Simulation summary

formula & case & theory & remark & ⁹¹Zr isotropic hyperfine coupling constant [MHz] \\
\hline
m-zirconium(IV) oxide & Cl on the O site (Cl$_{\mathrm{O}}$), charge 0, spin 1/2, on the O site with 3 Zr at a mean 2.09 Å, about C1 symmetry, nucleus: Zr with 7 O at 2.03 to 2.32 Å, 4.02 Å from the atom with the most spin & HSE06 hybrid DFT & hardly checked against measurements for such a metal; much of the isotropic part may be the PAW potential's error; the isotropic part is numerically unsure by about 3 MHz; the orbital term is left out, and may be large; the isotropic part lacks core polarization & 3.89 \\